| formula | symmetry | system | method | remark | specific surface energy [J/m^2] |
|---|---|---|---|---|---|
| ZnSnO₃ (zinc tin trioxide) | C2/m, No. 12 | (100) surface, 12.6 Å thick | MACE-MPA-0+D3(BJ) (machine-learned potential) | - | 0.94 |
| LiGaSe2 | R3m | (11-20) surface, 12.2 Å film | r2SCAN+D3(BJ) | doubtful: it includes the strain energy of another functional's geometry | 0.36 |
| Ti₂N₂O (110) surface | Cmc2₁, No. 36 | 5.1 Å thick | GGA-PBEsol | - | 1.21 |
| YScN₂ (110) surface | P4/mmm, No. 123 | 11.7 Å thick | GGA-PBE | doubtful: it includes the strain energy of another functional's geometry | 0.87 |
| ordered PtGe₀.₅Si₀.₅ (010) surface | P2₁/m, No. 11 | 7.3 Å thick | PET-OMat-S (machine-learned potential) | - | 1.15 |
| Pt₂Rh (0001) surface | P-3m1, No. 164 | 20.4 Å thick | PET-OMat-S (machine-learned potential) | - | 1.32 |
| ordered Ta₀.₅Nb₀.₅Ru (110) surface | P4/mmm, No. 123 | 4.3 Å thick | GGA-PBE | - | 2.29 |
| PbCl2-type thorium disulphide (001) surface | - | 8.6 Å thick | GGA-PBEsol | - | 0.66 |
| InAl₂PAs₂ (100) surface | Imm2, No. 44 | 4.1 Å thick | PET-OMat-S (machine-learned potential) | - | 0.53 |
| TiNbSi4 | F222 | (110) surface, 4.1 Å film | GGA-PBE | doubtful: it includes the strain energy of another functional's geometry | 1.97 |
| Ca2Ag7 | Cmcm | (001) surface, 14.3 Å film | PET-OMat-S (machine-learned potential) | - | 0.69 |
| CaV₂O₆ (calcium metavanadate) | C2/m, No. 12 | (110) surface, 13.8 Å thick | r²SCAN | doubtful: it includes the strain energy of another functional's geometry | 0.58 |
| CdHg2Te3 | Imm2 | (010) surface, 6.9 Å film | PET-OMat-S+D3(BJ) (machine-learned potential) | - | 0.29 |
| ordered Si₁.₅Sn₀.₅C (11-20) surface | P3m1, No. 156 | 3.5 Å thick | GGA-PBE | - | 0.54 |
| InGa | Pm-3m | (110) surface, 15.0 Å film | LDA (VWN) | doubtful: it includes the strain energy of another functional's geometry | 0.50 |
| β-ruthenium tetraphosphide (001) surface | - | 4.7 Å thick | r²SCAN | - | 1.51 |
| Au₂In₃Sn (11-20) surface | R3m, No. 160 | 9.3 Å thick | GGA-PBE | - | 0.55 |
| RhCoPt₂ (010) surface | C2/m, No. 12 | 4.0 Å thick | GGA-PBEsol | - | 2.45 |
| LiCdPtSn (110) surface | F-43m, No. 216 | 6.9 Å thick | GGA-PBEsol | - | 0.84 |
| Ir₂NiSi₆ (100) surface | I4/mmm, No. 139 | 3.9 Å thick | vdW-DF-cx | doubtful: it includes the strain energy of another functional's geometry | 1.81 |
| Al₂Ni (11-20) surface | P-3m1, No. 164 | 9.7 Å thick | GGA-PBE | - | 1.42 |
| tetragonal SrHfO3 | I4/mcm | (100) surface, 5.8 Å film | SCAN | doubtful: it includes the strain energy of another functional's geometry | 1.23 |
| CsCl-type RuTi (110) surface | - | 6.5 Å thick | GGA-PBE | doubtful: it includes the strain energy of another functional's geometry | 2.58 |
| Sc₂Ni₂In (100) surface | P4/mbm, No. 127 | 10.6 Å thick | GGA-PBEsol | - | 1.63 |
| Ge3SSeTe | Cm | (010) surface, 4.0 Å film | RPBE | doubtful: it includes the strain energy of another functional's geometry | 0.04 |
| PrScAgZn (110) surface | P4mm, No. 99 | 4.7 Å thick | GGA-PBEsol | - | 1.10 |
| YInN₂ (110) surface | P4/mmm, No. 123 | 4.8 Å thick | GGA-PBEsol | - | 0.91 |
| Y4CdAs4S | R3m | (11-20) surface, 4.5 Å film | GGA-PBE | - | 0.17 |
| ordered Sc₀.₆In₀.₂Al₀.₂N (110) surface | I4mm, No. 107 | 6.7 Å thick | GGA-PBEsol | - | 1.09 |
| ordered Ta₀.₅Nb₀.₅As₀.₅P₀.₅ (010) surface | Imm2, No. 44 | 8.5 Å thick | PET-OMat-S (machine-learned potential) | - | 2.42 |
| TaTiC2 | P4/mmm | (110) surface, 4.4 Å film | PET-MAD-S 1.6 (machine-learned potential) | - | 2.00 |
| B1 silver monochloride (001) surface | - | 5.6 Å thick | PET-MAD-S 1.6+D3(BJ) (machine-learned potential) | - | 0.32 |